Q: What does SCAN give for triclinic Sb4Se3Te3 (space group #2)?
A: The calculated widest gap near the Fermi level is 0.230 eV and the calculated gap between filled and empty levels is 0.230 eV.
In the lab, Sb2Se1.5Te1.5 (alloy) shows an optical gap of 0.09 eV (optical properties).

Q: What does PBE+D3(BJ) give for monoclinic arsenic triselenide (space group #12)?
A: The formation energy is -0.1 eV/atom.
In experiments on As2Se3 (phase not stated), the formation enthalpy is -102.6 kJ/mol.

Task: estimate the LDA result for orthorhombic Al3P2As (space group #31) (remark: doubtful).
Answer: electron effective mass 0.32 m_e

Q: What does SevenNet-l3i5 (machine-learned potential) give for rhombohedral In2CO (space group #160)?
A: The volume is 17 Å³/atom.

Q: What does PBE+D3(BJ) give for vacancy-ordered double perovskite cesium tellurium bromide?
A: The hole mass (harmonic mean over directions) is 1.612 m_e.

Task: estimate the r²SCAN result for the (11-20) CuPt-ordered InGaSb2 surface (space group #160) (4.5 Å thick layer).
Answer: calculated smallest direct gap 1.574 eV
As measured, bulk Ga0.5In0.5Sb (alloy, F-43m) has a band gap of 0.43 eV.

Task: estimate the PBE result for orthorhombic YAl4N5 (space group #71) (remark: doubtful: it includes the strain energy of another functional's geometry).
Answer: formation energy -1.1 eV/atom

Q: What does PET-OMat-S (machine-learned potential) give for trigonal SnGeSi4 (space group #156)?
A: The shear modulus (Hill average) is 45.41 GPa, the Young's modulus (Hill average) is 111.6 GPa, the elastic constant C11 is 133.4 GPa, the elastic constant C12 is 37.19 GPa, the elastic constant C13 is 32.24 GPa and the elastic constant C33 is 147.4 GPa.